compound	symmetry	theory	heat of formation [eV per atom]
Ca₅Ge₃O₁₁	#12	HSE06 hybrid DFT	-2.57